{"compound": "AcLaLi4K2As4", "space_group": "C2/m", "system": "+0.5% biaxial strain parallel to (001)", "method": "HSE06", "calculated min. direct gap [eV]": 1.511}